First-principles data

When the (051) surface of Pt3InGe5 [Imm2] is calculated with r2SCAN meta-GGA, the surface energy is 0.77 J/m².